When CsPPdS₄ (I4/mcm, no. 140) is calculated with r2SCAN+rVV10, the mean net atomic charge of Cs from Bader analysis is 0.84 e, the mean net atomic charge of Pd from Bader analysis is 0.38 e, the mean net atomic charge of P from Bader analysis is 1.54 e and the mean net atomic charge of S from Bader analysis is -0.69 e. We ran r2SCAN on HfLa₂Pt₂Sc (Ibam, no. 72) and found that its mean net atomic charge of La from Bader analysis is 1.17 e, its mean net atomic charge of Sc from Bader analysis is 1.52 e, its mean net atomic charge of Hf from Bader analysis is 1.49 e and its mean net atomic charge of Pt from Bader analysis is -2.67 e. We ran r2SCAN+U on Ag₄Ni₃O₁₀Sb₂ (C2/m, no. 12) and found that its mean net atomic charge of Ag from Bader analysis is 0.56 e, its mean net atomic charge of Ni from Bader analysis is 1.33 e, its mean net atomic charge of Sb from Bader analysis is 3.00 e and its mean net atomic charge of O from Bader analysis is -1.22 e. When C₈H₁₆CuN₄O₂ (P1̄, no. 2) is calculated with r2SCAN+rVV10, the mean net atomic charge of N from Bader analysis is -1.28 e, the mean net atomic charge of H from Bader analysis is 0.05 e, the mean net atomic charge of Cu from Bader analysis is 1.10 e, the mean net atomic charge of C from Bader analysis is 0.72 e and the mean net atomic charge of O from Bader analysis is -1.27 e. When YMg11Rh (C2/m) is calculated with r2SCAN, the mean net atomic charge of Y from Bader analysis is 1.38 e, the mean net atomic charge of Mg from Bader analysis is 0.86 e and the mean net atomic charge of Rh from Bader analysis is -6.90 e. We ran r2SCAN on Mg15In4Al (P4/mmm) and found that its mean net atomic charge of Mg from Bader analysis is 1.15 e, its mean net atomic charge of In from Bader analysis is -3.36 e and its mean net atomic charge of Al from Bader analysis is -3.88 e. When F₇Mn₂ (P1̄, no. 2) is calculated with r2SCAN+U+rVV10, the mean net atomic charge of Mn from Bader analysis is 2.13 e and the mean net atomic charge of F from Bader analysis is -0.61 e. We ran r2SCAN on LaPtAuIn (F-43m) and found that its mean net atomic charge of La from Bader analysis is 1.60 e, its mean net atomic charge of Pt from Bader analysis is -1.20 e, its mean net atomic charge of Au from Bader analysis is -0.89 e and its mean net atomic charge of In from Bader analysis is 0.49 e.